| Crystal | Space group | Theory | Result |
|---|---|---|---|
| V4AuGa | Cmmm | r2SCAN meta-GGA | average net Bader charge per V atom 0.53 e; average net Bader charge per Au atom -1.53 e; average net Bader charge per Ga atom -0.60 e |
| ZrTi4Mn5 | P4/mmm | r2SCAN meta-GGA | average net Bader charge per Zr atom 0.85 e; average net Bader charge per Ti atom 1.05 e; average net Bader charge per Mn atom -1.01 e |
| Ca2Ag2Ge | C2/m | r2SCAN meta-GGA | average net Bader charge per Ca atom 1.38 e; average net Bader charge per Ag atom -0.93 e; average net Bader charge per Ge atom -0.91 e |
| Nb3SeBr7 | P3m1 | r2SCAN+rVV10 | average net Bader charge per Nb atom 1.49 e; average net Bader charge per Se atom -0.69 e; average net Bader charge per Br atom -0.54 e |
| SrAg4Al4 | I4/m | r2SCAN meta-GGA | average net Bader charge per Sr atom 1.47 e; average net Bader charge per Ag atom -1.50 e; average net Bader charge per Al atom 1.13 e |
| RbLuGeSe3 | P2_1/m | r2SCAN+rVV10 | average net Bader charge per Rb atom 0.81 e; average net Bader charge per Lu atom 1.91 e; average net Bader charge per Ge atom 0.57 e; average net Bader charge per Se atom -1.10 e |
| C4H14Cl4N2Sn | P2_1/c | r2SCAN+rVV10 | average net Bader charge per N atom -1.16 e; average net Bader charge per H atom 0.12 e; average net Bader charge per Sn atom 2.16 e; average net Bader charge per C atom 0.27 e; average net Bader charge per Cl atom -0.64 e |
| Ca3YB24 | Cmmm | r2SCAN meta-GGA | average net Bader charge per Ca atom 1.55 e; average net Bader charge per Y atom 2.02 e; average net Bader charge per B atom -0.28 e |